Computed values

- Ag1 Li2 Nb1 O4 (No. 187), under 12 GPa: DFT (PBEsol) V/N 11.2 Å³/atom
- O8 Sc2 Ta1 V1 (No. 82), (001) in-plane biaxial strain of -1.5%: PBE0+D3(BJ)-ATM calculated bandgap energy 4.80 eV
- LiMnNbO4 (P4322): DFT (PBE) magnetization M 0.71 Bohr magnetons per atom
- Ni3 Pd1 Si4 (No. 6), [010] axis strained uniaxially by +1.2%: MACE-MPA-0 (machine-learned potential) V/N 12.8 Å³/atom
- Al1 Ga2 O6 Sc1 (No. 187): DFT (PBEsol) calculated lowest direct bandgap 2.567 eV
- Ca3 S1 Si1 (No. 156): DFT-LDA calculated bandgap energy 0.72 eV
- Si7 Sn1 (No. 215), (001) in-plane biaxial strain of +1%: MACE-MPA-0 (machine-learned potential) (remark: without LO-TO splitting) highest phonon wavenumber at q = 0 (without LO–TO splitting) 415 cm⁻¹
- Bi1 Fe2 O6 Ti1 (No. 146): DFT (PBE) magnetization M 0.01 Bohr magnetons per atom